DFT results

LDA on rescaled PBEsol geometries run on W (No. 229), step along [-111] on the (211) surface, unreconstructed, one layer high (remark: the same calculation in r2SCAN+rVV10 missed its lab check; not converged with the slab's thickness or the k-mesh; depends on the convention for the terraces' area, here their perpendicular projection) finished: step formation energy per length (extrapolated to an isolated step from terraces 6.7 to 15.6 Å wide) = 71.5 meV/Å
r2SCAN + T-matrix run on alpha-Al2O3 (R-3c), C on O's site, charge +4, C relaxed off the site, like an interstitial beside a vacancy (remark: not checked against measurements; the defect's scattering is probably a little low; a charged defect's resonance can depend on the cell's size) finished: lowest resonant phonon-scattering frequency (sharp or broad, from the scattering phase shifts) = 4.9 THz
DFT (r2SCAN) run on amorphous In-Ga-Zn oxide (In:Ga:Zn = 1:4:1), Ga atom (bonded to 4 O; 2.77 Å from the defect) at an O vacancy with one H 2.0 Å away (charge -1; as H on metal; the missing O was bonded to 1 In and 2 Ga; the metals nearest to the vacant site are Ga at 1.5 Å, In at 1.6 Å, Ga at 2.3 Å, Ga at 3.3 Å and Zn at 3.6 Å) (remark: such values missed their lab check; a learned potential made the glass; metals trap two of the electrons, and in HSE06 such forms are almost never as stable as charge +1) finished: quadrupole coupling C_Q of ⁷¹Ga = 16.1 MHz, field-gradient asymmetry η = 0.66
hybrid DFT (HSE06) run on ordered Hf0.5Zr0.5O2 (No. 7), Sc_Hf-Al_Zr associate, polar orthorhombic phase, Hf and Zr in alternate (001) planes, charge -1, spin 1/2, about C1 symmetry, nucleus: Hf with 7 O at 2.02 to 2.28 Å, 3.22 Å from the atom with the most spin (remark: this charge is never the stable one) finished: net spin on the atom (in its Voronoi cell) = -0.003 electrons, net d spin on the atom (in its PAW sphere) = -0.002 electrons